Simulation summary

Task: estimate the optB86b-vdW result for Au1 La1 Pt1 Si2 (#129).
Answer: DOS within ~0.2 eV of E$_F$ 0.323 states/eV per atom

Q: What does DFT (LDA) give for the (110) surface of CaYAgAl (F-43m) (12.8 Å film)?
A: The DOS within ~0.2 eV of E$_F$ is 0.818 states/eV per atom.

Task: estimate the mBEEF result for Ir3 Si1(101) (#140) (10.9 Å thick film).
Answer: DOS within ~0.2 eV of E$_F$ 0.749 states/eV per atom

Q: What does DFT (r2SCAN) give for a (111) film of TiAl$_3$ (titanium trialuminide) (thickness t ≈ 11 Å)?
A: The DOS within ~0.2 eV of E$_F$ is 0.340 states/eV per atom.

Task: estimate the BEEF-vdW result for the (100) surface of SrMg2InSn (I4mm) (9.3 Å film) (remark: doubtful).
Answer: DOS within ~0.2 eV of E$_F$ 0.384 states/eV per atom

Task: estimate the r2SCAN+SOC result for Ga2 Ge4 La3 (#12).
Answer: DOS within ~0.2 eV of E$_F$ 0.387 states/eV per atom

Task: estimate the DFT-PBEsol result for Pd5 V2(001) (#15) (7.0 Å thick film).
Answer: DOS within ~0.2 eV of E$_F$ 1.054 states/eV per atom, spin polarization around the Fermi energy 15.50 % and largest local spin magnetic moment μ$_{spin}$ 0.968 μ_B

Task: estimate the DFT (r2SCAN) result for ordered Mg$_{0.5}$Zn$_{0.5}$La(110) (#225) (8.0 Å thick film).
Answer: DOS within ~0.2 eV of E$_F$ 0.851 states/eV per atom

Task: estimate the mTASK result for Sc4ZrPd5 (P4/mmm).
Answer: DOS within ~0.2 eV of E$_F$ 0.637 states/eV per atom

Q: What does GAM give for Ca4 Ir1 Zn1(001) (#15) (8.2 Å thick film)?
A: The DOS within ~0.2 eV of E$_F$ is 0.823 states/eV per atom.

Q: What does DFT (r2SCAN) give for C2 Ca2 Ni1(010) (#164) (6.6 Å thick film)?
A: The DOS within ~0.2 eV of E$_F$ is 0.404 states/eV per atom.

Task: estimate the DFT-PBEsol result for Bi1 C3 Ti4(11$\bar{2}$0) (#166) (4.7 Å thick film).
Answer: DOS within ~0.2 eV of E$_F$ 0.610 states/eV per atom

Task: estimate the DFT-PBEsol result for As2 Sb1 Sn4(101) (#121) (5.2 Å thick film).
Answer: DOS within ~0.2 eV of E$_F$ 0.601 states/eV per atom

Task: estimate the r2SCAN-L result for Al1 Ba1 Cu1 Si2 (#119).
Answer: DOS within ~0.2 eV of E$_F$ 0.217 states/eV per atom

Task: estimate the DFT-PBEsol result for the (110) surface of CuGaGe (F-43m) (6.1 Å film).
Answer: DOS within ~0.2 eV of E$_F$ 0.505 states/eV per atom

Task: estimate the DFT (r2SCAN) result for Ba2 Ni1 Pt1(11$\bar{2}$0) (#160) (4.3 Å thick film).
Answer: DOS within ~0.2 eV of E$_F$ 0.826 states/eV per atom, spin polarization around the Fermi energy -25.11 % and largest local spin magnetic moment μ$_{spin}$ 0.463 μ_B

Q: What does HSE12 give for the (100) surface of Pd8InAl2 (C2/m) (12.9 Å film)?
A: The DOS within ~0.2 eV of E$_F$ is 0.285 states/eV per atom.

Q: What does MVS give for Cu1 Fe2 Hf3 (#123)?
A: The DOS within ~0.2 eV of E$_F$ is 0.433 states/eV per atom.

Q: What does r2SCAN+SOC give for Rh1 Ru4 Sc5(110) (#123) (6.7 Å thick film)?
A: The DOS within ~0.2 eV of E$_F$ is 0.944 states/eV per atom.

Task: estimate the DFT-PBEsol result for Co3 La2 Ru1(10$\bar{1}$0) (#194) (4.4 Å thick film).
Answer: DOS within ~0.2 eV of E$_F$ 1.361 states/eV per atom, spin polarization around the Fermi energy -48.80 % and largest local spin magnetic moment μ$_{spin}$ 1.406 μ_B

Q: What does DFT (r2SCAN) give for C1 La4 Se3(010) (#13) (8.4 Å thick film)?
A: The DOS within ~0.2 eV of E$_F$ is 0.435 states/eV per atom.

Q: What does HSEsol give for a (010) film of Ir2 Pt1 (about 12 Å thick, with cobalt in place of the outermost iridium)?
A: The DOS within ~0.2 eV of E$_F$ is 0.665 states/eV per atom, the spin polarization around the Fermi energy is 6.53 % and the largest local spin magnetic moment μ$_{spin}$ is 2.520 μ_B.

Task: estimate the rev-vdW-DF2 result for Mo1 Nb5 Ti2(100) (#139) (4.6 Å thick film).
Answer: DOS within ~0.2 eV of E$_F$ 1.431 states/eV per atom

Task: estimate the BLYP result for Rh2 Ru1(11$\bar{2}$0) (#164) (6.7 Å thick film).
Answer: DOS within ~0.2 eV of E$_F$ 1.576 states/eV per atom

Task: estimate the DFT-PBEsol result for Mo8 Ti1(010) (#12) (6.6 Å thick film).
Answer: DOS within ~0.2 eV of E$_F$ 1.038 states/eV per atom

Q: What does hybrid DFT (HSE06) give for In1 La1 Ni1(10$\bar{1}$0) (#189) (19.2 Å thick film)?
A: The DOS within ~0.2 eV of E$_F$ is 0.669 states/eV per atom.

Task: estimate the hybrid DFT (HSE06) result for Al8 Au1(001) (#139) (4.0 Å thick film).
Answer: DOS within ~0.2 eV of E$_F$ 0.359 states/eV per atom

Task: estimate the DFT (LDA) result for As1 La1 Rh2 Sb1 (#129).
Answer: DOS within ~0.2 eV of E$_F$ 0.699 states/eV per atom

Q: What does r2SCAN-L give for NbRhPt3 (Cmcm)?
A: The DOS within ~0.2 eV of E$_F$ is 0.804 states/eV per atom.

Q: What does DFT-PBEsol give for La1 Ru1 Zn1(10$\bar{1}$0) (#189) (6.0 Å thick film)?
A: The DOS within ~0.2 eV of E$_F$ is 0.536 states/eV per atom.

Q: What does hybrid DFT (HSE06) give for Al5 Nb1 Rh4(110) (#123) (8.3 Å thick film)?
A: The DOS within ~0.2 eV of E$_F$ is 0.399 states/eV per atom.

Q: What does DFT (r2SCAN) give for Co1 Hf1 Ni1 Zr1(110) (#38) (3.8 Å thick film)?
A: The DOS within ~0.2 eV of E$_F$ is 0.939 states/eV per atom.